Simulation summary

compound & symmetry & method & remark & calculated binding energy of the exciton that the optical gap counts [eV] \\
\hline
K2Sn2O3 & I213 & the Wannier-Mott model (on r2SCAN's masses and permittivity) & by the Wannier-Mott model & 0.10 \\
2H-SiC & P63mc & the Wannier-Mott model (on r2SCAN's masses and permittivity) & by the Wannier-Mott model & 0.06 \\
MgGa2SiP4 & I-4 & the Wannier-Mott model (on r2SCAN's masses and permittivity) & by the Wannier-Mott model & 0.03 \\
alpha-PbO2-type SnO2 & Pbcn & the Wannier-Mott model (on r2SCAN's masses and permittivity) & by the Wannier-Mott model & 0.15 \\
AgMg2GaSe4 & Pmn21 & the Wannier-Mott model (on r2SCAN's masses and permittivity) & by the Wannier-Mott model & 0.06 \\